DFT results

Compound	Space group	Case	Method	Remark	Surface energy γ [J/m2]
In4AlP5	I-4m2	(100) surface, 6.1 Å film	HSEsol	doubtful: it includes the strain energy of another functional's geometry	0.86
(001)-oriented Ni5Pt2 surface	#12	slab thickness = 11.3 Å	r2SCAN	-	2.44